According to GGA-PBEsol, Ga replacing Cu in Pd6AuCu2Sn3 intermetallic (Pmmm) (25% Ga doping) has a density of states within about 0.4 eV of the Fermi level of 0.427 states/eV per atom.
According to HSE, vanadium replacing Ta (next to 6 Nb, 6 Ta and 2 W) in ordered Ta2.5Nb2.5W (C2/m) (1/15 substitution) has a density of states within about 0.4 eV of the Fermi level of 0.943 states/eV per atom.
At the TM level, Pd5Ag4 intermetallic (I4/mmm) shows a density of states within about 0.4 eV of the Fermi level of 0.702 states/eV per atom.
According to rev-vdW-DF2, a neutral C self-interstitial in W4C3 (tungsten carbide) (R-3m) (simulation box of 28 atoms) has a density of states within about 0.4 eV of the Fermi level of 0.472 states/eV per atom.